{"compound": "W3VS2Se6", "space_group": "P3m1", "method": "PBE+D3(BJ)", "calculated density [g cm⁻³]": 8.290, "mean nearest-neighbour distance [Å]": 2.479, "lattice parameter a [Å]": 3.246, "cell length c [Å]": 25.03, "average nearest-neighbor distance at the 6-coordinate V site [Å]": 2.471}
{"compound": "LiSb2", "space_group": "Cmcm", "method": "DFT (PBEsol)", "calculated density [g cm⁻³]": 5.897, "mean nearest-neighbour distance [Å]": 2.967, "lattice parameter a [Å]": 4.137, "unit cell dimension b [Å]": 16.27, "cell length c [Å]": 4.192, "average nearest-neighbor distance at the 6-coordinate Li site [Å]": 2.960}
{"compound": "cubic Laves phase CaPd2", "experiment": "a = 7.652 Å (C15)", "method": "DFT (r2SCAN)", "calculated density [g cm⁻³]": 7.416, "mean nearest-neighbour distance [Å]": 2.872, "lattice parameter a [Å]": 7.680, "average nearest-neighbor distance at the 6-coordinate Pd site [Å]": 2.715}
{"compound": "Sr2HfSnO6", "space_group": "P4/mmm", "method": "DFT (PBEsol)", "calculated density [g cm⁻³]": 6.960, "mean nearest-neighbour distance [Å]": 2.201, "lattice parameter a [Å]": 4.087, "cell length c [Å]": 8.118, "average nearest-neighbor distance at the 4-coordinate Sn site [Å]": 2.033}
{"compound": "GeZn2O3", "space_group": "Cm", "method": "DFT (PBEsol)", "calculated density [g cm⁻³]": 5.582, "mean nearest-neighbour distance [Å]": 1.941, "lattice parameter a [Å]": 17.07, "unit cell dimension b [Å]": 3.130, "cell length c [Å]": 5.649, "∠(a, c) of the conventional cell [degrees]": 97.68}
{"compound": "WPbSi2O8", "space_group": "Pmmm", "method": "DFT (PBE)", "calculated density [g cm⁻³]": 7.284, "mean nearest-neighbour distance [Å]": 1.892, "lattice parameter a [Å]": 3.029, "unit cell dimension b [Å]": 6.491, "cell length c [Å]": 6.669, "average nearest-neighbor distance at the 6-coordinate W site [Å]": 1.985}
{"compound": "CdPtAs2", "space_group": "R3m", "method": "DFT (PBE)", "calculated density [g cm⁻³]": 7.546, "mean nearest-neighbour distance [Å]": 2.466, "lattice parameter a [Å]": 4.190, "cell length c [Å]": 19.86, "average nearest-neighbor distance at the 4-coordinate Cd site [Å]": 2.664}
{"compound": "LaReZn2", "space_group": "P4/mmm", "method": "DFT (PBEsol)", "calculated density [g cm⁻³]": 10.39, "mean nearest-neighbour distance [Å]": 2.639, "lattice parameter a [Å]": 3.391, "cell length c [Å]": 6.336, "average nearest-neighbor distance at the 8-coordinate Re site [Å]": 2.678}